Simulation summary

Compound	Symmetry	System	Method	Remark	Result	lab value
NaSr₄Ta₃O₁₂	Im3̄m, cubic	-	MACE-MPA-0 (machine-learned potential)	-	volume 13.9 Å³/atom	-
Mg₂VO₃	Immm, orthorhombic	+2% [010] uniaxial strain	hybrid DFT (HSE06)	-	lattice parameter a 2.955 Å; length of lattice vector b 4.338 Å; unit cell dimension c 9.011 Å; density ρ 4.242 g/cc; average nearest-neighbour interatomic distance 2.087 Å; min. O–1NN distance 2.066 Å	-
Pb3SnS4	C2/c	-1.5% uniaxial strain along [001]	DFT-PBEsol	-	volume 25.0 Å³/atom	-
HfPtIn₅	P4/mmm, tetragonal	-	r2SCAN+rVV10	-	volume 21.8 Å³/atom	-
Hf₂Rh₃	I4/mmm, tetragonal	-	DFT (r2SCAN)	doubtful: it includes the strain energy of another functional's geometry	formation energy per atom -0.85 eV/atom	-
Sc2MnZn	Cmmm	spins 120° spiral	DFT-PBEsol	-	volume 16.8 Å³/atom	-
TiMnCoGa	F4̄3m, cubic	-	DFT (LDA)	-	density of states within about 0.2 eV of the Fermi energy 1.048 states/eV per atom; mean Fermi velocity ⟨v_F⟩ 1.418 10⁵ m/s; spin polarisation of the electronic states near the Fermi level -84.64 %; Voigt–Reuss–Hill shear modulus 104.9 GPa; Hill-averaged Young's modulus 272.1 GPa; stiffness matrix element C11 331.1 GPa	-
UAuGa	P6₃/mmc, hexagonal	-	PBEsol+D3(BJ)-ATM	-	volume 18.1 Å³/atom	-
HfZr₂Ni₄As₄	Pm, monoclinic	-	DFT (r2SCAN)	-	volume 16.0 Å³/atom	-
ordered CdCu₂S₂.₅Se₀.₅	P3m1, trigonal	-	PET-OMat-S (machine-learned potential)	-	stiffness matrix element C44 9.20 GPa; polycrystalline Poisson's ratio ν (Hill average) 0.400; longitudinal sound speed in the polycrystalline material 4.203 km/s; shear sound speed (polycrystalline) 1.718 km/s; Debye characteristic temperature from elastic data 211.3 K	-
guanajuatite (bismuth selenide)	-	+2.25% shear, axes [010] and [001]	DFT-PBEsol	-	electron effective mass 0.19 m₀	unstrained Bi2Se3 (trigonal, R-3m): electron mass = 0.15 m_e (density-of-states)
ordered Cu₄Sn₀.₅Ge₀.₅	P422, tetragonal	uniaxial [110] strain of +1%, laterally clamped	DFT (LDA)	-	calculated energy gap 0.00 eV	-